First-principles data

compound; space group; system; functional; volume of the solid at the calculated melting point from ab initio molecular dynamics [Å^3/atom]
La1 Sb3 Ti1; Pbcm; temperature: melting, phases: both; ab initio molecular dynamics (r2SCAN+rVV10, at a learned potential's melting point); 28.01